First-principles data

| formula | system | theory | remark | energy of reaction with all species adsorbed separately [eV] |
|---|---|---|---|---|
| Al(CH₃CH(CH₂)CH₃)2(CH₂CHCH₂)* → Al(CH₃CH(CH₂)CH₃)(CH₂CHCH₂)* + CH₃CH(CH₂)CH₃* on the Al-terminated Ni₂Al₃(101̄1) surface | - | RPBE//rev-vdW-DF2 | this method puts whole depositions too far uphill | -0.70 |
| Al(N(CH₃)₂)(acac)* → Al(acac)* + N(CH₃)₂* on the Al/Ru-terminated RuAl(110) surface | acac: acetylacetonate | rev-vdW-DF2 | this method puts whole depositions too far uphill | 0.57 |